Computed values

Li5Fe2AlO8 [#5] by r²SCAN+U → energy of formation -2.15 eV/atom
Sc3InSe4 [#6] by r²SCAN+rVV10 → energy of formation -1.71 eV/atom
Hf2VAu [#129] by r2SCAN → energy of formation -0.32 eV/atom
Ru4B [#164] by r2SCAN → energy of formation 0.10 eV/atom
chromous oxide (CrO) [#131] by r²SCAN+U → energy of formation -1.90 eV/atom
Fe3CoRh4 [#229] by r2SCAN → energy of formation -0.18 eV/atom
La2NbAg [#2] by r2SCAN → energy of formation -0.08 eV/atom
Ag3ZnFe3F14 [#166] by r2SCAN → energy of formation -2.18 eV/atom